HSE06 on r²SCAN geometries predicts that an O atom (bonded to 4 In; 3.88 Å from the defect) at an O vacancy (charge 0; the missing O was bonded to 3 In and 1 Zn; nearest metals Zn at 1.7 Å, In at 2.1 Å, In at 2.1 Å, In at 2.6 Å and In at 3.5 Å) in amorphous 2:1:1 indium-gallium-zinc oxide (remark: such values missed their lab check; a learned potential made the glass) has a ¹⁷O QCC (C_Q) of 2.10 MHz.